Computed values

| compound | space group | system | functional | remark | result | experiment |
|---|---|---|---|---|---|---|
| Cs2PdF4 | I4/mmm | lattice parameters set to Cs2CuF4 values | DFT (PBEsol) | - | mean distance to the closest neighbouring atom 2.344 Å; average nearest-neighbor distance at the 6-coordinate Pd site 2.126 Å | - |
| Ni2InBi | Immm | - | DFT (PBEsol) | doubtful | volume per atom 17.0 A^3/atom | - |
| SiGe7 | Pmm2 | +2% biaxial strain in the (100) plane | DFT (PBE) | - | a-axis lattice constant 4.019 Å; unit cell dimension b 8.283 Å; cell parameter along the c axis 5.820 Å; D_calc 4.599 g cm⁻³; mean distance to the closest neighbouring atom 2.488 Å; shortest bond length from Ge to its first coordination sphere 2.465 Å | - |
| SmZnSi | P4/nmm | uniaxially strained by -3% along [100] | DFT (PBE) | - | N(E) within ~0.2 eV of E_F 2.447 states/eV per atom; electron spin polarization in an energy window around E_F 95.65 %; largest on-site spin moment 5.489 μB; strain-induced change in total energy 5.436 meV atom⁻¹; stress along the uniaxial loading direction (positive for tension) -2.785 GPa | - |
| WHfO4 | Cmmm | under an applied pressure of 8 GPa | RPBE | - | volume per atom 12.0 A^3/atom | - |
| CdCrSe2 | R3m | +2% uniaxial strain along [11-20], other dimensions held | DFT (PBEsol) | - | mean distance to the closest neighbouring atom 2.531 Å; shortest bond length from Cd to its first coordination sphere 2.627 Å; largest Cd–ligand distance in the first coordination shell 2.661 Å | - |
| TaGe2 | I4/mmm | - | LDA (VWN) | - | computed energy gap 0.00 eV | TaGe2 (C40, P6222): band gap = 0 eV (a metal, no gap) |
| Sn4S4Se3Te | Pm | - | r2SCAN+rVV10 | doubtful: the gap is so narrow that the bands may be crossed or inverted | computed direct band gap 0.103 eV | - |